Calculated properties

Task: estimate the r2SCAN + spin-orbit coupling result for Ga5Ta6 (P63/mmc) (r2SCAN structure).
Answer: specific Sharvin conductance, (0001) plane 0.355 ×10¹⁵ S/m², specific Sharvin conductance, (10-10) plane 0.301 ×10¹⁵ S/m², specific Sharvin conductance, (11-20) plane 0.303 ×10¹⁵ S/m² and specific Sharvin conductance, (10-11) plane 0.351 ×10¹⁵ S/m²